DFT results

| Compound | Symmetry | System | Theory | RPA adsorption energy of CO [eV] |
|---|---|---|---|---|
| Er₂CuSb₄ | P-4m2, no. 115 | (001) surface plane | RPA, on RPBE's structures | -0.38 |
| Nb₃GaSi | Cmmm, no. 65 | (110) surface plane | RPA, on RPBE's structures | -2.44 |
| MgCo₆Ge₆ | P6/mmm, no. 191 | (10-11) surface plane | RPA, on RPBE's structures | -1.46 |
| ErZr2Sn | Cmcm | (010) surface | RPA, on RPBE's structures | -0.73 |
| ZrGeSi | Cmcm, no. 63 | (131) surface plane | RPA, on RPBE's structures | -0.90 |
| Pt₃CuAl | Cmcm, no. 63 | (010) surface plane | RPA, on RPBE's structures | -1.34 |
| ZrZnGa2 | P4/mmm | (111) surface | RPA, on RPBE's structures | -1.10 |
| Hf₅TiN₅ | C2/m, no. 12 | (001) surface plane | RPA, on RPBE's structures | -2.41 |
| MoAl2 | Cmcm | (010) surface | RPA, on RPBE's structures | -1.59 |
| Rb₄AuS | R-3m, no. 166 | (0001) surface plane, sites: 1 | the study of adsorption in the RPA (on RPBE's orbitals and r2SCAN+rVV10's structures) | -0.04 |
| Ga₂Hf₅N₃ | R-3m, no. 166 | (0001) surface plane, sites: 1 | RPA, on RPBE's structures | -2.26 |
| HoPd5Si | P4/mmm | (112) surface | RPA, on RPBE's structures | -1.36 |
| PrMgGe | I4/mmm, no. 139 | (001) surface plane | RPA, on RPBE's structures | -0.39 |
| Hf₃CuO | Cmcm, no. 63 | (001) surface plane | RPA, on RPBE's structures | -2.80 |
| NbZn₅ | Cmmm, no. 65 | (010) surface plane | RPA, on RPBE's structures | -0.10 |
| MgRuGa | I4mm, no. 107 | (103) surface plane, sites: 2 | RPA, on RPBE's structures | -1.94 |